DFT results

Within r2SCAN-D4//ωB97X-D3(BJ), the reactant complex of the gas-phase oxidative addition Ru(CO)4 + NH3 → RuH(NH2)(CO)4 (singlet) (remark: not checked against measurements) is found to have an enthalpy relative to the separated reactants at 298 K of -98.1 kJ mol⁻¹. the reactant-side complex (gas-phase oxidative addition, Ni(PF3)3 + H2O → NiH(OH)(PF3)3) (spin-zero state) was studied in r2SCAN-D4//ωB97X-D3(BJ) (remark: not checked against measurements), where its enthalpy relative to the separated reactants at 298 K equals -62.8 kJ mol⁻¹.